{"formula": "CaRh6Sr3Zn2", "sg": "R3m, rhombohedral", "xc": "rev-vdW-DF2", "remark": "doubtful: it includes the strain energy of another functional's geometry", "enthalpy of mixing ΔH_mix from the R-3m end members Sr2Rh3Zn and Ca2Rh3Zn [meV/atom]": 4.830}